Compound; Space group; System; Functional; Remark; Surface energy per unit area [J/m2]
(202̄5) 3R-CaSi₂ surface; R3̄m, rhombohedral; -; r²SCAN+rVV10; -; 1.10
(0 0 1) ScMgNiGa₂Al₁₀ surface; P4mm, tetragonal; no spin; DFT-PBEsol; -; 0.78
(1 0 1̄) ScHf₂Ta₃C₆ surface; C2/m, monoclinic; -; DFT (r2SCAN); -; 1.69
(101̄0) AgCu₂Sc₃Se₆ surface; P31m, trigonal; -; DFT (r2SCAN); -; 0.55
(1 1 4) ScSi surface; I4₁/amd, tetragonal; -; DFT (r2SCAN); -; 1.38
(3 1 0) CuNi₂O₄ surface; Fd3̄m, cubic; -; DFT (r2SCAN); -; 1.34
(1 0 0) Na₃Li₃Lu₄O₉ surface; Cm, monoclinic; -; DFT (r2SCAN); -; 0.73
(0 1 1) LiPtRhO₄ surface; Imma, orthorhombic; -; DFT (r2SCAN); -; 1.50
(2 0 1) Tb₂InGe₂ surface; P4/mbm, tetragonal; -; DFT (r2SCAN); -; 0.94
Pt7Al3O6; R-3m; (10-14) surface; DFT (r2SCAN); -; 1.54
Hf2NiPdGe2; P-4m2; (110) surface, no spin; DFT (r2SCAN); -; 2.02
(011̄2) CsNdCuTe₃ surface; R3m, rhombohedral; -; r²SCAN+rVV10; -; 0.25
(1 0 2) CoTe₃ surface; Pnnm, orthorhombic; no spin; r²SCAN+rVV10; -; 0.54
(0001) Na₂Ga₃N₃H₂ surface; R3m, rhombohedral; -; DFT (r2SCAN); may be polar; 0.94
(101̄1) CrMoSe₂S₂ surface; P6̄m2, hexagonal; -; r²SCAN+rVV10; -; 1.08
Sc3HfTc2Al2; Pn-3m; (221) surface; DFT (r2SCAN); -; 1.98
(0001) BaMgPt₂O₆ surface; P3̄1m, trigonal; -; DFT (r2SCAN); -; 0.68
Cd2In6Sn2AsP9; C2; (401) surface; r²SCAN+rVV10; -; 0.89
(1 1 0) Cu₁₂ZnAl₂GeS₁₆ surface; I4̄2m, tetragonal; -; DFT (r2SCAN); -; 0.58
BiFeO3; Cc; (20-1) surface; r²SCAN+U; -; 0.86
(1 0 0) Pt₂Ga₂O₇ surface; C2/m, monoclinic; -; DFT (r2SCAN); -; 1.16
(112̄1) ThNb₃O₆ surface; P6₃22, hexagonal; -; DFT (r2SCAN); -; 1.48
(0 1 0) HgS surface; Pnma, orthorhombic; -; r²SCAN+D4; -; 0.20
(112̄0) Zr₂Te₃ surface; R3̄, rhombohedral; -; r²SCAN+rVV10; -; 0.76